{"compound": "RhAl3", "space_group": "P42/mnm", "system": "neutral Rh vacancy defect, rhodium-rich, 32 atoms/cell", "method": "rev-vdW-DF2", "remark": "doubtful: it includes the strain energy of another functional's geometry", "E_f [eV]": 2.4}
{"compound": "Y2Rh5P2", "space_group": "P4/mmm", "system": "Se incorporated on the P sublattice, site fraction 1/8", "method": "mBEEF", "remark": "doubtful: it includes the strain energy of another functional's geometry", "substitution energy [eV]": 1.3}